Relaxed structures from a DFT study of Ni on Al's site in Al7BN8 (Cm)

They can include metastable forms and reference structures, such as a clean host or a free molecule. Learned potentials proposed many of the starting structures, and made any amorphous part.

A periodic cell (Al41B6N48Ni, charge -3), relaxed in r2SCAN with forces of up to 0.32 eV/Å left:
96
Lattice="9.7657 0 0.0055 4.8829 -9.1373 0.0027 -0.0177 0 -10.5579" pbc="T T T"
Al 9.876 -9.135 -10.505
Al 9.666 -6.174 -10.474
Al 5.039 -6.119 -10.513
N 12.896 -6.062 -10.537
Al 4.852 -3.054 -10.531
N 7.987 -3.079 -10.499
Al 9.861 -3.075 -10.507
Al 0.004 -0.009 -10.54
N 3.17 -0.005 -10.533
N 5.267 -7.663 -9.615
N 10.509 -7.642 -9.63
Al 12.383 -7.599 -9.63
Al 7.375 -4.666 -9.595
Al 2.46 -4.608 -9.642
N 10.351 -4.617 -9.617
N 5.469 -4.543 -9.62
N 5.49 -1.567 -9.615
Al 7.362 -1.575 -9.636
N 10.367 -1.521 -9.619
Al 2.49 -1.419 -9.631
Ni 7.612 -7.154 -9.354
Al 9.749 -7.622 -7.914
Al 9.786 -4.577 -7.851
Al 4.984 -7.612 -7.848
N 3.017 -4.707 -7.789
Al 4.942 -4.587 -7.849
N 7.91 -1.606 -7.79
N 3.027 -1.451 -7.781
Al 4.934 -1.51 -7.845
Al 9.825 -1.539 -7.843
N 12.8 -7.473 -7.726
N 7.89 -4.325 -7.727
N 7.915 -7.879 -7.554
Al 7.386 -6.12 -7.112
N 10.407 -9.134 -6.982
Al 12.241 -9.114 -6.961
N 5.527 -6.084 -6.973
N 10.565 -6.1 -7.005
B 12.199 -6.123 -6.996
Al 2.479 -3.069 -6.977
N 10.403 -3.061 -6.972
N 5.677 -3.036 -6.995
B 7.332 -3.029 -6.983
N 0.794 -0.03 -6.976
B 2.443 -0.014 -6.949
N 12.735 -6.099 -5.362
N 7.844 -3.017 -5.376
Al 4.87 -6.098 -5.273
N 7.986 -6.08 -5.289
Al 9.856 -6.106 -5.264
Al 9.739 -3.057 -5.258
N 2.96 -0.052 -5.319
Al 4.851 -0.004 -5.275
N 3.105 -3.064 -5.236
Al 4.982 -3.042 -5.249
Al 0.104 -0.011 -5.239
N 7.991 -0.003 -5.222
Al 7.366 -7.584 -4.389
N 5.471 -4.588 -4.354
Al 7.357 -4.593 -4.403
N 5.478 -7.597 -4.348
N 10.362 -7.644 -4.346
Al 12.242 -7.643 -4.338
Al 2.473 -4.557 -4.348
N 10.362 -4.56 -4.344
Al 2.471 -1.578 -4.323
N 10.353 -1.563 -4.328
N 5.473 -1.503 -4.333
Al 7.354 -1.495 -4.336
Al 4.944 -7.629 -2.563
Al 9.818 -7.611 -2.56
N 7.909 -7.504 -2.562
N 7.907 -4.65 -2.595
Al 4.937 -4.566 -2.569
Al 9.811 -4.603 -2.554
N 12.795 -7.743 -2.504
N 3.023 -4.451 -2.515
N 3.014 -1.666 -2.496
Al 4.929 -1.539 -2.547
Al 9.825 -1.524 -2.547
N 7.908 -1.415 -2.503
N 5.68 -6.092 -1.755
B 7.325 -6.079 -1.74
N 10.407 -6.111 -1.684
Al 12.245 -6.098 -1.671
N 5.53 -3.057 -1.699
Al 7.378 -3.076 -1.675
N 10.569 -3.059 -1.714
B 2.443 -3.037 -1.686
N 0.658 -0.008 -1.717
N 5.704 -0.013 -1.732
B 7.329 -0.03 -1.685
Al 7.388 -9.098 -1.631
N 7.862 -5.96 -0.336
N 2.97 -3.045 -0.106
N 7.88 -0.054 -0.147

A periodic cell (Al41B6N48Ni, charge -3), relaxed in r2SCAN with forces of up to 0.32 eV/Å left:
96
Lattice="9.7657 0 0.0055 4.8829 -9.1373 0.0027 -0.0177 0 -10.5579" pbc="T T T"
N 8.056 -9.131 -10.541
Al 9.886 -9.127 -10.518
Al 9.69 -6.171 -10.489
Al 5.039 -6.112 -10.532
Al 4.859 -3.056 -10.546
N 7.995 -3.082 -10.515
Al 9.868 -3.074 -10.521
Al 2.47 -4.605 -9.654
Al 7.363 -1.58 -9.654
N 5.166 -7.668 -9.633
N 10.539 -7.64 -9.647
Al 12.44 -7.596 -9.648
Al 7.388 -4.669 -9.61
N 10.361 -4.612 -9.63
N 5.483 -4.543 -9.636
N 5.491 -1.566 -9.633
N 10.375 -1.52 -9.637
Al 2.499 -1.416 -9.646
Ni 7.652 -7.164 -9.375
Al 4.98 -7.609 -7.856
Al 9.771 -7.623 -7.933
Al 4.951 -4.586 -7.866
Al 9.796 -4.575 -7.864
Al 4.939 -1.508 -7.862
Al 9.83 -1.534 -7.862
N 3.027 -4.702 -7.802
N 7.914 -1.604 -7.807
N 3.032 -1.446 -7.793
N 12.8 -7.465 -7.724
N 7.901 -4.325 -7.743
N 7.927 -7.879 -7.574
Al 7.394 -6.121 -7.134
N 10.414 -9.136 -6.996
Al 12.246 -9.112 -6.975
N 5.535 -6.084 -6.988
N 10.57 -6.1 -7.017
B 12.202 -6.126 -7.003
Al 2.485 -3.067 -6.991
N 10.409 -3.056 -6.991
N 5.682 -3.033 -7.009
B 7.338 -3.03 -7
N 0.8 -0.026 -6.995
B 2.454 -0.015 -6.969
N 12.738 -6.095 -5.371
N 7.851 -3.019 -5.393
Al 4.873 -6.096 -5.289
N 7.989 -6.082 -5.307
Al 9.858 -6.103 -5.28
N 3.111 -3.058 -5.25
Al 9.746 -3.055 -5.277
Al 4.988 -3.043 -5.263
Al 0.111 -0.014 -5.256
N 2.968 -0.049 -5.334
Al 4.858 -0.002 -5.29
N 7.998 -0.006 -5.237
N 5.481 -7.597 -4.367
Al 7.369 -7.584 -4.405
N 10.367 -7.641 -4.362
Al 12.247 -7.646 -4.355
Al 2.476 -4.551 -4.365
N 5.476 -4.59 -4.367
Al 7.36 -4.596 -4.42
N 10.364 -4.557 -4.358
N 5.479 -1.502 -4.351
Al 7.359 -1.498 -4.352
Al 2.479 -1.573 -4.336
N 10.362 -1.565 -4.345
Al 4.952 -7.633 -2.579
Al 9.825 -7.611 -2.575
N 7.917 -7.501 -2.58
N 7.91 -4.656 -2.607
Al 4.94 -4.566 -2.582
Al 9.816 -4.603 -2.569
Al 4.936 -1.538 -2.564
Al 9.834 -1.525 -2.566
N 12.803 -7.745 -2.524
N 3.025 -4.449 -2.533
N 3.022 -1.664 -2.509
N 7.918 -1.424 -2.524
N 5.685 -6.095 -1.772
B 7.339 -6.076 -1.763
N 10.414 -6.109 -1.702
Al 12.25 -6.099 -1.691
N 5.534 -3.056 -1.714
Al 7.381 -3.077 -1.688
N 10.576 -3.06 -1.729
B 2.451 -3.039 -1.701
N 0.667 -0.01 -1.732
N 5.707 -0.013 -1.749
B 7.333 -0.037 -1.701
Al 7.399 -9.095 -1.649
N 7.876 -5.963 -0.349
N 7.875 -0.07 -0.177
N 2.976 -3.04 -0.12
N 12.915 -6.044 -0.005
Al 9.777 -0.023 -0.002

A periodic cell (Al41B6N48Ni, charge -2, atomic moments summing to 1 μB), relaxed in r2SCAN with forces of up to 0.24 eV/Å left:
96
Lattice="9.7657 0 0.0055 4.8829 -9.1373 0.0027 -0.0177 0 -10.5579" pbc="T T T"
Al 4.912 -9.125 -10.536
Al 5.038 -6.11 -10.532
N 12.898 -6.086 -10.539
N 8.013 -3.064 -10.519
Al 9.886 -3.055 -10.524
Al 4.878 -3.047 -10.545
Al 4.991 -0.002 -10.526
Al 2.493 -4.608 -9.65
N 5.395 -7.634 -9.624
N 10.398 -7.592 -9.627
Al 12.294 -7.59 -9.64
Al 7.386 -4.627 -9.637
N 10.376 -4.606 -9.629
N 5.49 -4.543 -9.635
N 5.517 -1.555 -9.626
Al 7.392 -1.566 -9.645
N 10.386 -1.511 -9.627
Al 2.507 -1.44 -9.641
Ni 7.446 -7.35 -9.466
Al 4.986 -7.619 -7.866
Al 4.965 -4.6 -7.86
Al 9.834 -4.566 -7.854
Al 4.965 -1.529 -7.855
Al 9.853 -1.534 -7.853
Al 9.82 -7.663 -7.848
N 12.804 -7.493 -7.773
N 3.039 -4.714 -7.798
N 7.928 -4.396 -7.77
N 7.938 -1.641 -7.799
N 3.057 -1.446 -7.79
N 7.962 -7.86 -7.595
Al 7.397 -6.14 -7.074
N 5.546 -6.101 -6.988
N 10.588 -6.105 -7.016
B 12.225 -6.116 -7.004
Al 2.51 -3.067 -6.982
N 5.711 -3.058 -7.01
B 7.358 -3.055 -7.003
N 10.435 -3.054 -6.988
N 0.831 -0.022 -6.993
B 2.486 -0.009 -6.964
N 5.568 -0.03 -6.977
Al 7.402 -0.006 -6.974
N 12.76 -6.102 -5.387
N 7.876 -3.04 -5.399
Al 4.896 -6.103 -5.282
N 8.017 -6.091 -5.284
Al 9.887 -6.101 -5.266
Al 5.019 -3.053 -5.258
Al 9.771 -3.056 -5.274
Al 0.141 -0.015 -5.251
N 2.993 -0.05 -5.335
Al 4.885 -0.018 -5.27
N 3.142 -3.06 -5.249
N 8.028 -0.01 -5.239
Al 12.274 -7.65 -4.36
N 5.508 -7.599 -4.36
Al 7.394 -7.591 -4.384
N 10.393 -7.647 -4.363
Al 2.508 -4.554 -4.366
N 5.502 -4.599 -4.363
Al 7.385 -4.603 -4.403
N 10.397 -4.554 -4.362
Al 7.389 -1.503 -4.354
Al 2.499 -1.579 -4.335
N 10.381 -1.567 -4.339
N 5.509 -1.513 -4.342
Al 4.977 -7.627 -2.575
Al 9.848 -7.609 -2.582
N 7.94 -7.494 -2.558
N 7.94 -4.654 -2.591
Al 4.971 -4.561 -2.579
Al 9.846 -4.585 -2.583
Al 4.96 -1.537 -2.559
Al 9.854 -1.517 -2.556
N 12.824 -7.747 -2.523
N 3.057 -4.455 -2.528
N 3.044 -1.667 -2.511
N 7.937 -1.405 -2.514
N 5.715 -6.088 -1.758
Al 7.405 -9.109 -1.663
B 7.365 -6.074 -1.741
N 10.454 -6.098 -1.731
Al 12.29 -6.1 -1.7
N 5.558 -3.051 -1.708
Al 7.404 -3.062 -1.692
N 10.602 -3.056 -1.726
B 2.474 -3.041 -1.703
N 0.676 -0.002 -1.719
N 5.73 -0.001 -1.736
B 7.356 -0.012 -1.706
N 7.909 -5.973 -0.306
N 2.994 -3.056 -0.116
N 7.89 -0.015 -0.128
Al 9.753 -6.105 -0.012
N 3.195 -0.041 -0.005

A periodic cell (Al41B6N48Ni, charge +3, net moment 2 μB), relaxed in HSE06 with forces of up to 0.41 eV/Å left:
96
Lattice="9.7657 0 0.0055 4.8829 -9.1373 0.0027 -0.0177 0 -10.5579" pbc="T T T"
N 3.137 -0.026 -10.551
Al 5.062 -0.019 -10.55
Al 9.955 -6.134 -10.46
N 8.002 -3.101 -10.539
Al 9.889 -3.076 -10.536
N 5.428 -7.666 -9.654
N 10.542 -7.658 -9.675
Al 12.382 -7.624 -9.674
Al 7.358 -1.56 -9.658
Ni 7.267 -7.794 -9.642
N 8.201 -6.161 -9.574
Al 2.525 -4.607 -9.639
N 5.503 -4.567 -9.644
N 10.413 -4.582 -9.597
N 5.463 -1.573 -9.632
Al 2.458 -1.529 -9.637
N 10.356 -1.52 -9.633
Al 7.333 -4.401 -9.454
N 8.269 -6.816 -8.377
Al 10.082 -7.533 -7.929
Al 4.936 -4.572 -7.856
Al 9.785 -1.562 -7.869
Al 4.953 -7.626 -7.83
N 12.819 -7.495 -7.79
N 3.049 -4.712 -7.791
Al 9.848 -4.512 -7.827
N 7.883 -1.601 -7.8
Al 4.945 -1.499 -7.849
N 7.914 -4.229 -7.693
N 2.989 -1.406 -7.746
N 10.363 -9.083 -7.02
Al 12.234 -9.121 -6.976
N 5.558 -6.102 -7.017
B 12.246 -6.054 -6.972
N 10.639 -6.035 -7
Al 7.349 -5.842 -6.978
N 5.681 -3.023 -7.011
B 7.333 -2.963 -6.963
N 10.425 -3.021 -6.965
N 0.851 -0.059 -6.993
Al 2.486 -3.116 -6.95
B 2.289 -0.46 -6.772
N 12.734 -6.096 -5.404
N 7.842 -3.007 -5.377
N 2.936 -0.086 -5.445
Al 4.858 -6.099 -5.291
N 8.008 -6.114 -5.317
Al 9.892 -6.098 -5.268
Al 4.99 -3.046 -5.259
Al 9.741 -3.042 -5.257
Al 4.863 -0.015 -5.294
N 7.974 -0.007 -5.255
N 3.115 -3.072 -5.237
Al 0.066 -0.026 -5.231
Al 7.33 -7.621 -4.483
Al 12.227 -7.652 -4.375
N 5.47 -7.605 -4.386
N 10.335 -7.649 -4.368
Al 2.465 -4.557 -4.362
N 5.489 -4.606 -4.381
Al 7.363 -4.582 -4.432
N 10.345 -4.559 -4.35
N 5.459 -1.498 -4.363
Al 2.466 -1.626 -4.308
N 10.361 -1.555 -4.337
Al 7.339 -1.486 -4.345
Al 4.912 -7.672 -2.613
Al 9.83 -7.612 -2.59
N 7.871 -7.454 -2.597
N 7.878 -4.78 -2.563
Al 9.832 -4.61 -2.576
Al 4.915 -4.541 -2.615
Al 4.943 -1.547 -2.583
Al 9.813 -1.539 -2.57
N 12.773 -7.76 -2.528
N 3.008 -4.454 -2.519
N 3.024 -1.667 -2.495
N 7.896 -1.42 -2.511
B 7.198 -6.115 -2.248
N 5.752 -6.112 -1.811
N 5.689 -0.013 -1.756
N 10.377 -6.112 -1.674
Al 12.247 -6.109 -1.71
B 2.436 -3.066 -1.714
N 5.526 -3.067 -1.725
Al 7.353 -3.078 -1.704
N 10.571 -3.072 -1.732
N 0.652 -0.014 -1.737
Al 2.475 -0.004 -1.736
B 7.331 -0.032 -1.735
N 7.878 -0.049 -0.166
N 2.977 -3.055 -0.122
Al 5.041 -6.086 -0.024
N 12.943 -6.09 -0.003
Al 4.872 -3.058 -0.012
Al 9.75 -0.065 -0.035

A periodic cell (Al41B6N48Ni, charge +2, net moment 1 μB), relaxed in HSE06 with forces of up to 0.18 eV/Å left:
96
Lattice="9.7657 0 0.0055 4.8829 -9.1373 0.0027 -0.0177 0 -10.5579" pbc="T T T"
N 8.007 -3.111 -10.54
Al 9.898 -3.077 -10.534
N 3.163 -0.008 -10.549
Al 5.03 -0.009 -10.537
Al 9.949 -6.146 -10.442
N 5.262 -7.683 -9.658
N 10.588 -7.662 -9.677
Al 12.434 -7.625 -9.679
Al 7.353 -1.569 -9.663
Al 2.477 -1.483 -9.665
Ni 7.169 -7.729 -9.591
N 8.215 -6.173 -9.587
Al 2.522 -4.595 -9.642
N 5.514 -4.574 -9.649
N 10.422 -4.578 -9.595
N 5.468 -1.578 -9.629
N 10.364 -1.521 -9.639
Al 7.355 -4.435 -9.464
N 8.317 -6.82 -8.365
Al 10.083 -7.524 -7.944
Al 4.951 -4.574 -7.862
Al 9.792 -1.561 -7.879
Al 4.942 -1.495 -7.853
Al 4.934 -7.622 -7.838
N 12.806 -7.477 -7.759
N 3.063 -4.708 -7.794
Al 9.847 -4.522 -7.831
N 7.889 -1.594 -7.801
N 7.912 -4.224 -7.693
N 2.988 -1.405 -7.744
N 10.362 -9.08 -7.02
Al 12.229 -9.115 -6.975
N 5.571 -6.106 -7.02
B 12.248 -6.066 -6.97
N 10.652 -6.032 -6.992
Al 7.375 -5.864 -7.001
Al 2.488 -3.115 -6.96
N 5.681 -3.019 -7.01
B 7.335 -2.964 -6.969
N 10.424 -3.024 -6.97
N 0.85 -0.061 -6.991
B 2.29 -0.458 -6.776
N 12.744 -6.094 -5.392
N 7.845 -3.006 -5.378
N 2.937 -0.085 -5.443
Al 4.866 -6.099 -5.296
N 8.011 -6.116 -5.319
Al 9.896 -6.099 -5.27
Al 4.988 -3.047 -5.261
Al 9.743 -3.044 -5.262
Al 4.864 -0.014 -5.296
N 7.973 -0.008 -5.252
N 3.113 -3.07 -5.241
Al 0.067 -0.027 -5.233
Al 7.331 -7.621 -4.479
Al 12.23 -7.65 -4.369
N 5.471 -7.607 -4.386
N 10.336 -7.649 -4.363
Al 2.468 -4.556 -4.363
N 5.491 -4.604 -4.381
Al 7.364 -4.585 -4.44
N 5.458 -1.499 -4.362
N 10.346 -4.559 -4.348
Al 2.466 -1.623 -4.307
N 10.361 -1.557 -4.34
Al 7.338 -1.488 -4.344
Al 4.913 -7.675 -2.608
Al 9.827 -7.615 -2.58
N 7.869 -7.455 -2.602
N 7.876 -4.782 -2.569
Al 9.83 -4.611 -2.573
Al 4.915 -4.545 -2.612
Al 4.939 -1.546 -2.576
Al 9.816 -1.541 -2.57
N 12.775 -7.755 -2.527
N 3.01 -4.454 -2.525
N 3.022 -1.666 -2.5
N 7.898 -1.433 -2.518
B 7.198 -6.121 -2.247
N 5.75 -6.114 -1.812
N 5.69 -0.016 -1.754
N 10.37 -6.111 -1.67
Al 12.238 -6.105 -1.709
B 2.444 -3.059 -1.712
N 5.529 -3.07 -1.725
Al 7.356 -3.084 -1.703
N 10.573 -3.073 -1.734
N 0.655 -0.018 -1.74
Al 2.485 -0.002 -1.688
B 7.319 -0.043 -1.722
N 7.867 -0.074 -0.185
N 2.982 -3.049 -0.127
Al 5.02 -6.098 -0.016
N 12.924 -6.065 -0.014
Al 4.876 -3.06 -0.008
Al 9.738 -0.07 -0.039

A periodic cell (Al41B6N48Ni, net moment 3 μB), relaxed in HSE06:
96
Lattice="9.7657 0 0.0055 4.8829 -9.1373 0.0027 -0.0177 0 -10.5579" pbc="T T T"
Al 5.01 -6.087 -10.543
N 12.895 -6.09 -10.533
Al 9.89 -3.05 -10.533
N 8.011 -3.047 -10.534
N 3.146 -0.021 -10.549
Al 5.025 0 -10.536
N 5.452 -7.64 -9.636
Ni 7.376 -7.645 -9.635
N 10.374 -7.588 -9.631
Al 12.262 -7.581 -9.64
Al 2.486 -4.604 -9.647
N 10.369 -4.6 -9.634
N 5.485 -4.542 -9.635
Al 7.365 -4.536 -9.644
N 5.49 -1.552 -9.635
Al 7.371 -1.561 -9.643
Al 2.481 -1.489 -9.637
N 10.367 -1.5 -9.632
Al 9.842 -7.635 -7.852
Al 4.952 -4.584 -7.856
Al 9.836 -4.563 -7.855
Al 4.953 -1.516 -7.856
Al 9.836 -1.539 -7.851
Al 4.955 -7.608 -7.847
N 12.799 -7.487 -7.789
N 3.032 -4.706 -7.798
N 7.917 -4.449 -7.801
N 7.915 -1.661 -7.794
N 3.034 -1.401 -7.795
N 7.923 -7.774 -7.741
N 5.54 -6.094 -6.991
Al 7.378 -6.094 -6.98
N 10.59 -6.096 -7.012
B 12.219 -6.095 -6.996
Al 2.498 -3.052 -6.981
N 10.424 -3.051 -6.991
N 5.708 -3.049 -7.014
B 7.333 -3.045 -6.996
N 0.824 -0.006 -7.014
B 2.455 -0.002 -6.996
N 5.546 -0.008 -6.99
Al 7.384 -0.005 -6.978
N 12.741 -6.095 -5.401
N 7.858 -3.048 -5.408
N 2.977 -0.007 -5.398
Al 4.875 -6.094 -5.277
N 8.019 -6.093 -5.255
Al 9.898 -6.095 -5.255
Al 9.759 -3.05 -5.276
N 3.136 -3.049 -5.256
Al 5.015 -3.049 -5.257
Al 0.134 -0.004 -5.258
Al 4.877 -0.004 -5.277
N 8.02 -0.004 -5.253
Al 12.262 -7.651 -4.363
N 5.496 -7.591 -4.357
Al 7.379 -7.584 -4.366
N 10.379 -7.643 -4.355
N 5.496 -4.597 -4.357
Al 7.378 -4.603 -4.368
Al 2.497 -4.539 -4.367
N 10.38 -4.545 -4.355
Al 2.495 -1.561 -4.364
N 10.378 -1.554 -4.353
N 5.496 -1.501 -4.356
Al 7.379 -1.493 -4.364
Al 4.96 -7.627 -2.578
Al 9.844 -7.604 -2.576
Al 4.96 -4.557 -2.579
Al 9.844 -4.582 -2.576
Al 4.96 -1.536 -2.576
Al 9.843 -1.515 -2.575
N 12.806 -7.75 -2.514
N 7.924 -7.484 -2.521
N 7.924 -4.694 -2.525
N 3.041 -4.439 -2.52
N 3.039 -1.657 -2.516
N 7.924 -1.392 -2.517
Al 7.385 -9.131 -1.706
N 5.714 -6.091 -1.742
B 7.344 -6.09 -1.722
N 10.435 -6.093 -1.715
Al 12.275 -6.093 -1.7
B 2.46 -3.043 -1.718
N 5.549 -3.047 -1.713
Al 7.39 -3.046 -1.702
N 10.6 -3.047 -1.732
N 0.665 -0.002 -1.719
N 5.719 -0.001 -1.739
B 7.344 -0.002 -1.723
N 7.872 -6.059 -0.169
N 2.983 -3.045 -0.124
N 7.865 -0.004 -0.124
Al 9.77 -6.098 0
Al 4.884 -3.045 0.001
Al 9.766 -0.008 0

A periodic cell (Al41B6N48Ni, charge -1, net moment 2 μB), relaxed in HSE06 with forces of up to 0.10 eV/Å left:
96
Lattice="9.7657 0 0.0055 4.8829 -9.1373 0.0027 -0.0177 0 -10.5579" pbc="T T T"
Al 4.948 -6.122 -10.508
N 12.84 -6.094 -10.54
Al 9.877 -3.057 -10.546
Al 4.979 -0.016 -10.536
Al 9.733 -0.007 -10.544
Al 7.342 -4.554 -9.7
Al 7.359 -1.558 -9.66
N 5.375 -7.654 -9.62
Ni 7.382 -7.647 -9.558
N 10.333 -7.594 -9.633
Al 12.233 -7.591 -9.638
Al 2.454 -4.61 -9.65
N 5.464 -4.563 -9.649
N 10.334 -4.617 -9.65
N 5.484 -1.563 -9.633
Al 2.473 -1.484 -9.628
N 10.356 -1.514 -9.634
Al 4.932 -7.627 -7.851
Al 4.94 -4.602 -7.865
Al 9.81 -4.582 -7.869
Al 4.934 -1.53 -7.86
Al 9.824 -1.548 -7.859
Al 9.803 -7.66 -7.84
N 12.765 -7.494 -7.781
N 3.014 -4.723 -7.804
N 7.894 -4.479 -7.837
N 7.904 -1.654 -7.825
N 3.021 -1.418 -7.779
N 7.913 -7.823 -7.635
B 7.328 -9.135 -6.959
N 5.526 -6.109 -6.992
Al 7.368 -6.127 -6.97
N 10.566 -6.114 -7.018
B 12.2 -6.122 -7.001
Al 2.483 -3.068 -6.985
N 5.687 -3.064 -7.032
N 10.408 -3.069 -7.008
B 7.325 -3.043 -7.028
N 0.803 -0.022 -6.999
N 5.53 -0.031 -6.981
Al 7.365 -0.018 -6.981
N 7.843 -3.029 -5.509
N 12.739 -6.12 -5.409
Al 4.868 -6.111 -5.279
Al 9.883 -6.099 -5.257
N 3.133 -3.059 -5.263
Al 5.007 -3.059 -5.266
Al 9.743 -3.076 -5.289
Al 0.112 -0.022 -5.255
N 2.953 -0.032 -5.333
Al 4.851 -0.025 -5.268
N 7.999 -0.01 -5.254
N 8 -6.086 -5.233
Al 12.231 -7.658 -4.366
Al 2.524 -4.56 -4.377
N 5.488 -4.611 -4.364
N 10.435 -4.56 -4.403
Al 7.38 -4.534 -4.424
N 5.495 -1.52 -4.354
Al 7.377 -1.512 -4.367
N 10.341 -7.655 -4.349
N 5.473 -7.608 -4.348
Al 7.351 -7.581 -4.346
Al 2.468 -1.592 -4.35
N 10.343 -1.578 -4.349
N 8.061 -4.246 -2.785
Al 4.906 -7.672 -2.583
Al 9.817 -7.598 -2.564
Al 5.005 -4.58 -2.57
Al 9.847 -4.51 -2.637
Al 4.952 -1.544 -2.575
Al 9.804 -1.538 -2.569
N 12.772 -7.72 -2.522
N 7.871 -7.518 -2.468
N 3.072 -4.458 -2.524
N 3.038 -1.688 -2.522
N 7.889 -1.29 -2.506
N 10.395 -6.06 -1.753
N 10.571 -9.129 -1.737
B 12.206 -9.123 -1.732
N 5.702 -6.172 -1.71
Al 12.239 -6.075 -1.712
N 5.545 -3.051 -1.705
B 2.467 -3.041 -1.706
Al 7.392 -2.959 -1.736
N 10.636 -3.038 -1.727
Al 2.479 -0.073 -1.674
N 0.641 -0.027 -1.718
B 7.205 -6.459 -1.523
N 7.845 -6.062 -0.251
N 12.722 -9.136 -0.127
N 2.975 -3.063 -0.111
Al 9.734 -6.107 -0.035
Al 4.868 -3.053 0.004
N 8.016 -3.043 0.004
N 3.156 -0.073 -0.003

A periodic cell (Al41B6N48Ni, charge -2, net moment 1 μB), relaxed in HSE06:
96
Lattice="9.7657 0 0.0055 4.8829 -9.1373 0.0027 -0.0177 0 -10.5579" pbc="T T T"
Al 4.949 -6.126 -10.503
N 12.833 -6.087 -10.546
Al 4.849 -3.051 -10.549
N 7.991 -3.057 -10.542
Al 9.868 -3.062 -10.541
Al 4.963 -0.013 -10.532
Al 9.744 -0.005 -10.544
Al 2.449 -4.609 -9.652
Al 7.345 -4.609 -9.684
Al 7.363 -1.564 -9.661
N 5.313 -7.653 -9.623
N 10.356 -7.599 -9.634
Al 12.256 -7.595 -9.639
N 5.458 -4.561 -9.648
N 10.329 -4.62 -9.646
N 5.49 -1.563 -9.631
Al 2.479 -1.454 -9.631
N 10.358 -1.519 -9.636
Ni 7.373 -7.466 -9.474
Al 4.945 -7.623 -7.859
Al 4.94 -4.605 -7.866
Al 9.803 -4.579 -7.866
Al 4.937 -1.532 -7.861
Al 9.83 -1.544 -7.861
Al 9.793 -7.667 -7.849
N 12.763 -7.491 -7.769
N 3.011 -4.727 -7.804
N 7.892 -4.43 -7.813
N 7.911 -1.643 -7.827
N 3.027 -1.431 -7.778
N 7.937 -7.849 -7.578
N 5.522 -6.107 -6.987
Al 7.369 -6.145 -7.037
N 10.562 -6.115 -7.02
B 12.196 -6.126 -7.005
Al 2.484 -3.071 -6.988
N 5.684 -3.064 -7.03
N 10.41 -3.067 -7.004
B 7.338 -3.049 -7.036
N 0.806 -0.025 -6.996
B 2.458 0.001 -6.963
N 5.536 -0.036 -6.979
Al 7.369 -0.016 -6.98
N 7.842 -3.02 -5.51
N 12.738 -6.122 -5.406
Al 4.871 -6.113 -5.28
N 7.988 -6.08 -5.255
Al 9.867 -6.102 -5.267
N 3.131 -3.062 -5.263
Al 5.006 -3.06 -5.266
Al 9.739 -3.079 -5.286
Al 0.114 -0.024 -5.255
N 2.954 -0.046 -5.318
Al 4.849 -0.027 -5.269
N 7.999 -0.012 -5.249
N 10.339 -7.654 -4.352
Al 12.23 -7.659 -4.366
N 5.474 -7.61 -4.35
Al 7.354 -7.581 -4.361
Al 2.524 -4.565 -4.379
N 5.486 -4.612 -4.363
N 10.435 -4.567 -4.407
Al 7.379 -4.533 -4.441
Al 7.377 -1.516 -4.362
Al 2.466 -1.597 -4.343
N 10.34 -1.583 -4.347
N 5.494 -1.522 -4.35
N 8.071 -4.21 -2.815
Al 4.909 -7.676 -2.582
Al 9.811 -7.602 -2.565
Al 5.005 -4.585 -2.567
Al 9.844 -4.514 -2.639
Al 4.946 -1.544 -2.568
Al 9.8 -1.544 -2.565
N 12.774 -7.721 -2.525
N 7.869 -7.524 -2.484
N 3.072 -4.464 -2.528
N 3.032 -1.699 -2.523
N 7.886 -1.292 -2.502
N 10.396 -6.065 -1.758
N 10.573 -9.13 -1.737
B 12.206 -9.128 -1.726
N 5.7 -6.178 -1.714
Al 12.238 -6.078 -1.713
N 5.544 -3.054 -1.703
B 2.467 -3.041 -1.699
Al 7.393 -2.965 -1.725
N 10.634 -3.044 -1.724
Al 2.485 -0.071 -1.661
N 0.643 -0.035 -1.724
B 7.208 -6.474 -1.522
N 7.867 -6.012 -0.311
N 2.973 -3.066 -0.111
N 7.844 -0.007 -0.138
Al 9.727 -6.118 -0.032
N 3.169 -0.083 -0.017
